compound & space group & method & net spin moment [μB/atom] \\
\hline
Y6UO12 & R-3 & r2SCAN & 0.0 \\
YH$_{2}$Br & R$\bar{3}$m & r2SCAN+rVV10 & 0.0 \\
Pd$_{2}$B & P$\bar{3}$m1 & r2SCAN & 0.0 \\
LiCu$_{2}$S$_{2}$ & I4/mmm & r2SCAN & 0.0 \\
AgZn4Te4Br & Cm & r2SCAN+rVV10 & 0.0 \\
KLaSiS$_{4}$ & P2$_{1}$ & r2SCAN+rVV10 & 0.0 \\
UTiV2O10 & Fddd & r2SCAN & 0.0 \\
CaLaNiH$_{5}$ & I4mm & r2SCAN & 0.0 \\
LiMgH$_{3}$ & R3 & r2SCAN & 0.0 \\
Cs$_{2}$AlBS$_{4}$ & P$\bar{1}$ & r2SCAN+rVV10 & 0.0 \\
RbAlSiO$_{4}$ & Pna2$_{1}$ & r2SCAN & 0.0 \\
NaPt$_{2}$In & I4/mmm & r2SCAN & 0.0 \\
Li$_{3}$Y(BO$_{3}$)$_{2}$ & P2$_{1}$/c & r2SCAN & 0.0 \\
Ba$_{2}$CaWO$_{6}$ (barium calcium tungsten oxide) & I4/m & r2SCAN & 0.0 \\
CsFeO$_{2}$ & I$\bar{4}$2d & r2SCAN+U & 0.0 \\
InTeI & Pmn2$_{1}$ & r2SCAN+rVV10 & 0.0 \\
Cu2Ge2SiAs4 & I-4m2 & r2SCAN & 0.0 \\
CsAu(OH)$_{2}$ & C2 & r2SCAN & 0.0 \\
pilsenite (Bi$_{4}$Te$_{3}$) & R$\bar{3}$m & vdW-DF-cx & 0.0 \\
KLiZnS$_{2}$ & I$\bar{4}$m2 & r2SCAN & 0.0 \\
Cu$_{2}$PdSn & F$\bar{4}$3m & r2SCAN+rVV10 & 0.0 \\
Cs$_{2}$AgHgBr$_{6}$ & I4/mmm & r2SCAN+rVV10 & 0.0 \\
PdGe (palladium monogermanide) & Pm$\bar{3}$m & PBEsol & 0.0 \\
SrHgBiH & P3m1 & r2SCAN & 0.0 \\
Ca$_{3}$O$_{2}$(OH)$_{2}$ & P6$_{3}$mc & r2SCAN+rVV10 & 0.0 \\
BaSn$_{3}$I$_{8}$ & R$\bar{3}$m & r2SCAN+rVV10 & 0.0 \\
LuYCd$_{2}$ & Fm$\bar{3}$m & r2SCAN & 0.0 \\
Rb2CuGaF6 & Fm-3m & HSE06 & 0.0 \\
HgI$_{2}$ (mercury diiodide) & I$\bar{4}$2d & r2SCAN+rVV10 & 0.0 \\
GaAl2Ge3 & P2/m & r2SCAN & 0.0 \\
trirutile Ta$_{2}$VO$_{6}$ & - & r2SCAN & 0.0 \\
Ba6N3HBr2 & P-3m1 & r2SCAN+rVV10 & 0.0 \\